## O vacancy near the Al2O3/As-terminated In0.5Ga0.5As(001) interface, 5.2 Å into the amorphous Al2O3 from interface 1, the upper As-terminated (001) face of In0.5Ga0.5As against Al2O3, at a site bonded to 3 Al
r2SCAN meta-GGA results
remark: one site in one model; shallow levels aren't counted
thermodynamically stable charge state for all Fermi levels in the In0.5Ga0.5As gap: 0.00 e